Computed values

optB88-vdW gives Ti8C3N4 (C2/m, no. 12) a density of states within about 0.4 eV of the Fermi level of 0.347 states/eV per atom.

r2SCAN gives PtPd9Au2 (P4/mmm, no. 123) a density of states within about 0.4 eV of the Fermi level of 1.439 states/eV per atom.

r2SCAN+SOC predicts that Y3In4 (R-3, no. 148) has a density of states within about 0.4 eV of the Fermi level of 0.604 states/eV per atom.

WC gives Ga on the Ge site in copper germanium telluride (Cc, no. 9) (1 in every 6 substituted) a density of states within about 0.4 eV of the Fermi level of 0.267 states/eV per atom.